DFT results

cubic Ni2CoPb (No. 216), at the lattice parameters of Ni2CoSn / MGGAC / DOS near EF (about ±0.2 eV) 0.687 states/eV per atom / mean magnitude of the group velocity on the Fermi surface 4.973 10⁵ m/s / spin polarization ratio near the Fermi energy -41.95 % / maximum atom-resolved spin moment 1.695 Bohr magnetons
hexagonal Zr6NiGe2 (No. 189) / r2SCAN meta-GGA / DOS near EF (about ±0.2 eV) 1.033 states/eV per atom
cubic TiCo7 (No. 225), (001) biaxial strain, ε = -2.25% / DFT (PBEsol) / DOS near EF (about ±0.2 eV) 1.264 states/eV per atom / spin polarization ratio near the Fermi energy -42.36 % / maximum atom-resolved spin moment 1.332 Bohr magnetons / spin-orbit-induced magnetic anisotropy energy (positive for an easy axis) 0.039 meV atom⁻¹ / magnetocrystalline anisotropy energy density (positive for an easy axis) 0.594 MJ/m³ / orbital part of the moment on the most strongly magnetic element 0.056 Bohr magnetons
Rh5Ni3 (Cmmm), on the lattice of Cu5Ni3 / DFT (PBEsol) / DOS near EF (about ±0.2 eV) 1.584 states/eV per atom / spin polarization ratio near the Fermi energy 1.20 % / maximum atom-resolved spin moment 0.231 Bohr magnetons